Computed values

## CoMn$_4$Ni$_3$ in #229
mBEEF results
remark: doubtful: it includes the strain energy of another functional's geometry
alloy formation enthalpy from the Pm$\bar{3}$m parent compounds NiMn and CoMn: -40.50 meV/atom

## Co$_3$Mn$_4$Ni in #229
mBEEF results
remark: doubtful: it includes the strain energy of another functional's geometry
alloy formation enthalpy from the Pm$\bar{3}$m parent compounds NiMn and CoMn: -13.79 meV/atom